Simulation summary

## Rb2LiAgThO4 (Cm, #8)
SG4 results
conduction-band effective mass: 0.68 m₀

## AuCd-type NbPt, uniaxial strain ε = +0.8% along [001]
DFT-r2SCAN results
minimum optical phonon frequency ω_min at the Γ point (imaginary modes negative): 85.17 1/cm

## LaBiO2Te (I4mm)
DFT-r2SCAN results
minimum optical phonon frequency ω_min at the Γ point (imaginary modes negative): 39.81 1/cm

## ordered Sn0.375Ge0.375Si0.25 (R3m, #160)
DFT-r2SCAN results
length of lattice vector a: 4.193 Å
length of lattice vector c: 41.77 Å
density: 4.936 g/cc
mean NN distance: 2.553 Å

## Ba2HfZrO6 (P4/mmm, #123), biaxially strained by -2.4% in the (001) plane
DFT-r2SCAN results
ε⊥ (normal to the (001) plane): 1.350 %

## Ba3W2N6 (I4/mmm, #139)
DFT-r2SCAN results
volume per atom: 16.7 Å3/atom

## Pb4Se2STe (Cm), +2% uniaxial strain along [001], other dimensions held
HISS+SOC results
remark: doubtful: the k-points may have missed a band edge, or a crossing of bands
calculated minimum direct band gap: 0.866 eV

## Ti2CoAl3 (R-3m, #166)
optB88-vdW results
DOS within ~0.2 eV of EF: 1.045 states/eV per atom

## HfTi2B6 (P6/mmm, #191), in the HfZr2B6 lattice
PBEsol+DMFT results
largest screened d-shell local moment in the paramagnetic phase: 0.045 μ_B
largest instantaneous d-shell moment m_inst: 1.549 μ_B
mass enhancement factor: 1.093

## AsSBr (P6_3mc, #186)
vdW-DF-C09 results
volume per atom: 23.9 Å3/atom

## CaAu4Sb (F-43m, #216)
DFT-HSE06 results
formation enthalpy: -0.40 eV per atom

## Cs2CdZrO4 (I-4, #82)
DFT-PBEsol results
maximum zone-centre phonon frequency ω_max of the modelled cell: 732.0 1/cm